Formula  Symmetry  Functional  Result
V6PdSb  Pm-3, No. 200  r2SCAN  d ln M/d ln V 3.97; bulk modulus (K) 135 GPa
BaFeRhO6  P312, No. 149  r2SCAN+U  bulk modulus 96 GPa
PbCrF5  C2/c, No. 15  r2SCAN+U shifted to the HSE06 gap  absorption threshold for vertical transitions at α = 1 μm⁻¹ 5.46 eV; calculated blueshift of the absorption onset from the bandgap 0.55 eV; absorption threshold for vertical transitions at α = 10 μm⁻¹ 6.58 eV; coefficient of direct absorption for 589 nm light 0.00 per μm; maximum theoretical PV efficiency for a 0.5-micrometer-thick absorber (direct absorption only) 0.0 %
ScTiPt2Cu2Al2  P-4m2, No. 115  r2SCAN  G-modulus 46.9 GPa; Young's modulus (Y) 128 GPa; Poisson ratio 0.37; density 9.29 g/cm3; bulk modulus (K) 159 GPa; universal anisotropy index (5G_V/GR + KV/KR − 6) 1.9
K2U7O22  Pbam, No. 55  r2SCAN  mean Bader basin volume V_Bader of K 21.7 Å³; mean Bader basin volume V_Bader of U 14.7 Å³; mean Bader basin volume V_Bader of O 15.6 Å³
Cs6Cr2O7  P21/c, No. 14  r2SCAN+U  volume 23.4 Å3/atom
MnPd4Pt  Cmmm, No. 65  r2SCAN  energy width ΔE of the hyperbolic window 0.00 eV; average interband ε₂ between 800 and 2500 nm 48
Zr6WRh5  Immm, No. 71  r2SCAN  main component Vzz of the EFG tensor at W -1.83 ×10²¹ V/m²; asymmetry parameter η of the W EFG tensor 0.15